Simulation summary

## Ba3NiO4 in R-3c, +2% uniaxial strain along [0001], other dimensions held
rigid-ion Morse (force field) results
energy difference ΔE with respect to the unstrained lattice: 2.145 meV atom⁻¹
uniaxial stress (tension positive): 1.756 GPa

## InAl2GaSb3As in Pm, (001) in-plane biaxial strain of +2%, no out-of-plane cell relaxation
SevenNet-l3i5 (machine-learned potential) results
energy difference ΔE with respect to the unstrained lattice: 7.113 meV atom⁻¹
average in-plane normal stress (+ tensile, − compressive): 1.810 GPa

## hexagonal close-packed lutetium, uniaxial strain ∥ [11-20]: -0.75%
SevenNet-l3i5 (machine-learned potential) results
energy difference ΔE with respect to the unstrained lattice: 0.195 meV atom⁻¹
uniaxial stress (tension positive): -0.285 GPa

## calcium orthostannate (Ca2SnO4) in Pbam, (010) in-plane biaxial strain of +3%, no out-of-plane cell relaxation
rigid-ion Morse (force field) results
energy difference ΔE with respect to the unstrained lattice: 21.60 meV atom⁻¹
average in-plane normal stress (+ tensile, − compressive): 8.066 GPa

## tetragonal rutile tin dioxide, applied [110]–[001] shear of +1.5%
DFT-PBEsol results
energy difference ΔE with respect to the unstrained lattice: 0.629 meV atom⁻¹
tangential stress: 1.366 GPa

## Pt6GeSi2 in Fmmm, (001) in-plane biaxial strain of +1.6%, no out-of-plane cell relaxation
PET-OMAD-S (machine-learned potential) results
energy difference ΔE with respect to the unstrained lattice: 11.07 meV atom⁻¹
average in-plane normal stress (+ tensile, − compressive): 6.847 GPa

## brownmillerite barium indate, [010] axis strained by +2%, remaining dimensions unchanged
SevenNet-0+D3(BJ) (machine-learned potential) results
energy difference ΔE with respect to the unstrained lattice: 3.031 meV atom⁻¹
uniaxial stress (tension positive): 2.745 GPa

## CuFeBr2I2 in P1, (001) in-plane biaxial strain of +2%, no out-of-plane cell relaxation
MACE-MPA-0 (machine-learned potential) results
energy difference ΔE with respect to the unstrained lattice: 0.974 meV atom⁻¹
average in-plane normal stress (+ tensile, − compressive): 0.204 GPa

## Ti4AlN3 MAX phase, applied [1-100]–[11-20] shear of +1.8%
DFT-PBEsol results
energy difference ΔE with respect to the unstrained lattice: 1.680 meV atom⁻¹
tangential stress: 2.797 GPa

## Sn4Si9C in Cm, uniaxial strain ∥ [001]: -0.8%
DFT-PBEsol results
energy difference ΔE with respect to the unstrained lattice: 0.619 meV atom⁻¹
uniaxial stress (tension positive): -1.148 GPa

## MgPb3Sn2S6 in P3m1, (0001) in-plane biaxial strain of -1.5%, no out-of-plane cell relaxation
DFT-r2SCAN results
energy difference ΔE with respect to the unstrained lattice: 4.943 meV atom⁻¹
average in-plane normal stress (+ tensile, − compressive): -2.152 GPa

## C12H16CdN2S8 in C2/m, (010) in-plane biaxial strain of +1.6%, no out-of-plane cell relaxation
r2SCAN+D3(BJ) results
energy difference ΔE with respect to the unstrained lattice: 0.753 meV atom⁻¹
average in-plane normal stress (+ tensile, − compressive): 0.546 GPa

## Zr2W3TiC6 in P4mm, +1% (100) biaxial strain
PET-OMat-S (machine-learned potential) results
energy difference ΔE with respect to the unstrained lattice: 3.604 meV atom⁻¹
average in-plane normal stress (+ tensile, − compressive): 5.175 GPa

## kesterite Cu2ZnSnSe4 in I-4, +1.5% biaxial strain in the (110) plane
DFT-PBEsol results
energy difference ΔE with respect to the unstrained lattice: 3.413 meV atom⁻¹
average in-plane normal stress (+ tensile, − compressive): 1.657 GPa

## Na3GaI4 in I4/mmm, uniaxial strain ∥ [110]: +1.5%
AM05 results
energy difference ΔE with respect to the unstrained lattice: 0.435 meV atom⁻¹
uniaxial stress (tension positive): 0.266 GPa

## BaSr3Pt4Te4 in C2/m, +0.5% uniaxial strain along [010]
MACE-MPA-0 (machine-learned potential) results
energy difference ΔE with respect to the unstrained lattice: 0.113 meV atom⁻¹
uniaxial stress (tension positive): 0.257 GPa

## Au2InBi in P4/mmm, -2.25% uniaxial strain along [100], other dimensions held
DFT-PBEsol results
remark: doubtful
energy difference ΔE with respect to the unstrained lattice: 4.152 meV atom⁻¹

## MoCoNi2Si5 in Imm2, +1% (100) biaxial strain
PET-OMat-S (machine-learned potential) results
energy difference ΔE with respect to the unstrained lattice: 1.801 meV atom⁻¹
average in-plane normal stress (+ tensile, − compressive): 2.174 GPa

## Ag3Cu3Pt in Cmcm, -0.5% (100) biaxial strain
PET-OMat-S (machine-learned potential) results
energy difference ΔE with respect to the unstrained lattice: 0.300 meV atom⁻¹
average in-plane normal stress (+ tensile, − compressive): -0.661 GPa

## In3GaSe3S in R3m, applied [11-20]–[0001] shear of +3.6%
SevenNet-l3i5+D3(BJ) (machine-learned potential) results
energy difference ΔE with respect to the unstrained lattice: 0.787 meV atom⁻¹
tangential stress: 0.248 GPa

## W2MoSe4Te2 in P3m1, -0.75% (0001) biaxial strain
SevenNet-0+D3(BJ) (machine-learned potential) results
energy difference ΔE with respect to the unstrained lattice: 1.524 meV atom⁻¹
average in-plane normal stress (+ tensile, − compressive): -1.506 GPa

## Sr3Mg2P4 in C2/m, -1% (100) biaxial strain
vdW-DF2 results
energy difference ΔE with respect to the unstrained lattice: 1.776 meV atom⁻¹
average in-plane normal stress (+ tensile, − compressive): -1.076 GPa

## Ga7N3As3Sb in Imm2, uniaxial strain ∥ [100]: -1%
DFT-r2SCAN results
energy difference ΔE with respect to the unstrained lattice: 0.836 meV atom⁻¹
uniaxial stress (tension positive): -1.364 GPa

## CdHg4Se5 in I-4, -1.5% biaxial strain in the (001) plane
N12 results
energy difference ΔE with respect to the unstrained lattice: 1.807 meV atom⁻¹
average in-plane normal stress (+ tensile, − compressive): -0.630 GPa

## Ga4PAsSb2 in Cm, applied [001]–[010] shear of +4.5%
PET-OMat-S (machine-learned potential) results
energy difference ΔE with respect to the unstrained lattice: 5.529 meV atom⁻¹
tangential stress: 1.532 GPa

## mercurous sulfate (Hg2SO4) in P2/c, uniaxial strain ∥ [010]: -0.8%
rev-vdW-DF2 results
energy difference ΔE with respect to the unstrained lattice: 0.151 meV atom⁻¹
uniaxial stress (tension positive): -0.175 GPa

## tetragonal barium tungstate, (001) in-plane biaxial strain of -2.25%, no out-of-plane cell relaxation
DFT-PBEsol results
energy difference ΔE with respect to the unstrained lattice: 10.50 meV atom⁻¹
average in-plane normal stress (+ tensile, − compressive): -4.154 GPa

## Cd2Ge3O8 in C2/m, uniaxial strain ∥ [100]: -1.2%
CHGNet 0.3.0 (machine-learned potential) results
energy difference ΔE with respect to the unstrained lattice: 0.633 meV atom⁻¹
uniaxial stress (tension positive): -1.324 GPa

## Pb4Cd2Te5Se in C2/m, -1% (001) biaxial strain
SevenNet-l3i5 (machine-learned potential) results
energy difference ΔE with respect to the unstrained lattice: 1.086 meV atom⁻¹
average in-plane normal stress (+ tensile, − compressive): -0.543 GPa

## W2Co2NiRh in C2, +0.8% (001) biaxial strain
PET-OMAD-S (machine-learned potential) results
energy difference ΔE with respect to the unstrained lattice: 2.532 meV atom⁻¹
average in-plane normal stress (+ tensile, − compressive): 3.994 GPa

## Cs2YScSe4 in P-3m1, +1.2% biaxial strain in the (11-20) plane
DFT-r2SCAN results
energy difference ΔE with respect to the unstrained lattice: 2.095 meV atom⁻¹
average in-plane normal stress (+ tensile, − compressive): 0.958 GPa

## In5AsSb4 in R3m, +4.5% (0001) biaxial strain
PET-MAD-S 1.6 (machine-learned potential) results
energy difference ΔE with respect to the unstrained lattice: 36.81 meV atom⁻¹
average in-plane normal stress (+ tensile, − compressive): 3.672 GPa